Computed values

[HSE06 at r²SCAN's lattice] 4H-silicon carbide, pair made of a Ti atom occupying a Si lattice site and the H interstitial, 4H, q = -1, Cs symmetry: hydrogen–titanium bond distance in the defect center = 1.735 Å
[PBEsol at r²SCAN's lattice] wurtzite aluminum nitride, pair made of a Ti atom occupying an Al lattice site and the H interstitial, charge state 0, Cs symmetry: hydrogen–titanium bond distance in the defect center = 1.732 Å